{"compound": "ZrSn2GeO8", "space_group": "Pm, no. 6", "method": "rSCAN", "remark": "doubtful: it includes the strain energy of another functional's geometry", "energy of mixing from Sn3GeO8 and Zr3GeO8 in the P2/m structure [meV/atom]": 4.634}